When In2 S1 Sc2 in R-3m is calculated with HISS, the density of states within about 0.2 eV of the Fermi energy is 0.469 states/eV per atom.
We ran WC on Mg1 Rh5 in R32 and found that its density of states within about 0.2 eV of the Fermi energy is 1.445 states/eV per atom.
We ran PBEsol on Cr2 O6 Pb1 in P-31m and found that its density of states within about 0.2 eV of the Fermi energy is 0.476 states/eV per atom, its spin polarization near the Fermi level is 93.87 %, its G_Hill is 46.45 GPa, its Young's modulus (Voigt–Reuss–Hill average) is 119.6 GPa, its C11 is 232.9 GPa and its C12 is 114.0 GPa.
We ran HISS on Nb1 O4 Sr2 in I4/mmm (P = 20 GPa) and found that its density of states within about 0.2 eV of the Fermi energy is 0.230 states/eV per atom.
When Ba1 Sr2 Zn1 in I4/mmm is calculated with r2SCAN+SOC, the density of states within about 0.2 eV of the Fermi energy is 0.957 states/eV per atom.
When B2 VRu in Pm-3m is calculated with MS0, the density of states within about 0.2 eV of the Fermi energy is 1.516 states/eV per atom and the average Fermi velocity is 3.295 10⁵ m/s.
When Cu1 Ir1 Sr1 Zn1 in R3m (under uniaxial strain of -1.5% in the [1-100] direction) is calculated with HSE06, the density of states within about 0.2 eV of the Fermi energy is 0.342 states/eV per atom, the average Fermi velocity is 6.135 10⁵ m/s, the energy difference ΔE with respect to the unstrained lattice is 1.960 meV/atom and the stress along the uniaxial loading direction (positive for tension) is -1.901 GPa.
We ran LAK on Al1 Ba4 Mg1 in P4/mmm (cell parameters taken from Ba4MgIn) and found that its density of states within about 0.2 eV of the Fermi energy is 0.804 states/eV per atom.
We ran r2SCAN on LaAl in I4/mmm and found that its density of states within about 0.2 eV of the Fermi energy is 0.870 states/eV per atom.
We ran HSE12s on As2 Hf1 Si2 Zr1 in P4mm (remark: doubtful) and found that its density of states within about 0.2 eV of the Fermi energy is 0.260 states/eV per atom.
We ran HSE06 on Mg1 Sn2 in P-62m (remark: doubtful) and found that its density of states within about 0.2 eV of the Fermi energy is 0.515 states/eV per atom.
When Ge3 Ti2 Zn1 in Amm2 (biaxially strained by -2% in the (100) plane) is calculated with LDA, the density of states within about 0.2 eV of the Fermi energy is 0.509 states/eV per atom.
We ran PBEsol on Co2 P2 Ti1 in P-3m1 and found that its density of states within about 0.2 eV of the Fermi energy is 0.735 states/eV per atom, its G_Hill is 87.24 GPa, its Young's modulus (Voigt–Reuss–Hill average) is 227.3 GPa, its C11 is 306.1 GPa, its C12 is 154.2 GPa and its C13 is 132.5 GPa.
We ran PBEsol on O1 Sc3 W1 in Pm-3m (cell parameters taken from Sc3NbO) and found that its density of states within about 0.2 eV of the Fermi energy is 0.600 states/eV per atom, its direction-averaged Drude plasma frequency is 3.749 eV and its direction-averaged ρλ is 15.80 10⁻¹⁶ Ω m².
When Cu1 Nb1 in Cmcm is calculated with mTASK, the density of states within about 0.2 eV of the Fermi energy is 0.556 states/eV per atom.
When Al1 Co1 Ir1 Ni1 in Pmmm is calculated with PBEsol+SOC, the density of states within about 0.2 eV of the Fermi energy is 1.220 states/eV per atom, the maximum local spin moment is 1.054 Bohr magnetons and the maximum absolute local orbital moment is 0.085 Bohr magnetons.
We ran PBEsol on Al8 Ge1 in I4/mmm and found that its density of states within about 0.2 eV of the Fermi energy is 0.401 states/eV per atom.
When Co2 Ni1 Pt1 in I4/mmm ((100) in-plane biaxial strain of -3%, no out-of-plane cell relaxation) is calculated with rMS-RPBEl, the density of states within about 0.2 eV of the Fermi energy is 0.738 states/eV per atom, the average Fermi velocity is 4.059 10⁵ m/s, the spin polarization near the Fermi level is -57.47 % and the maximum local spin moment is 1.896 Bohr magnetons.
When NiSi in Imma (on the lattice of NiAl) is calculated with BLYP, the density of states within about 0.2 eV of the Fermi energy is 0.594 states/eV per atom and the average Fermi velocity is 4.373 10⁵ m/s.
We ran BLYP on Fe1 Mn1 Zn4 in P4/mmm (+1.6% uniaxial deformation along [100], cell otherwise fixed) and found that its density of states within about 0.2 eV of the Fermi energy is 0.565 states/eV per atom, its spin polarization near the Fermi level is -27.70 % and its maximum local spin moment is 2.912 Bohr magnetons.
When Mg2PtSn in P63/mmc is calculated with PBEsol, the density of states within about 0.2 eV of the Fermi energy is 0.223 states/eV per atom, the G_Hill is 40.20 GPa, the Young's modulus (Voigt–Reuss–Hill average) is 105.2 GPa, the C11 is 170.4 GPa, the C12 is 114.3 GPa and the C13 is 25.47 GPa.
We ran r2SCAN-L on In4BiSb3 in I4mm (at 1.5 GPa) and found that its density of states within about 0.2 eV of the Fermi energy is 0.290 states/eV per atom.
We ran PBEsol on Au2HgSnTe4 in I-42m and found that its density of states within about 0.2 eV of the Fermi energy is 0.165 states/eV per atom, its G_Hill is 13.81 GPa, its Young's modulus (Voigt–Reuss–Hill average) is 38.00 GPa, its C11 is 62.26 GPa, its C12 is 45.30 GPa and its C13 is 45.57 GPa.
We ran BLYP on Ge2 Si4 W1 Zr2 in C222 (cell parameters taken from Ta2WGe2Si4) and found that its density of states within about 0.2 eV of the Fermi energy is 0.231 states/eV per atom.